Compound, System, Method, Remark, Result
non-crystalline Ga2O3, "one Ne atom, at one cell's bottleneck, in a ring of 5 Ga and 5 O atoms, centred 1.52 Å from the nearest atom of the undisturbed glass, closest contact Ne to O 2.22 Å", PBE0-D3(BJ) on r²SCAN+rVV10 geometries, not checked against measurements; a learned potential made the glass; bonds of the glass change, "ETS − E_gas for permeation (TS: highest point of the easiest path through the glass, gas: free-gas reference state) 2.42 eV; ETS − E_min for diffusion (TS: highest point of the easiest path through the glass, min: lowest-energy site) 2.39 eV"
borosilicate glass with four B to 15 Si (modelled as Si30B8O72), "one NH3 molecule, at one cell's bottleneck, in a ring of 8 Si, 2 B and 10 O atoms, centred 2.02 Å from the nearest atom of the undisturbed glass, closest contact H to O 2.28 Å", r²SCAN+rVV10, not checked against measurements; the glass is a bond-switching model, "ETS − E_gas for permeation (TS: highest point of the easiest path through the glass, gas: free-gas reference state) -0.09 eV; ETS − E_min for diffusion (TS: highest point of the easiest path through the glass, min: lowest-energy site) 0.96 eV; zero-point vibrational energy correction to the permeation barrier height 0.10 eV"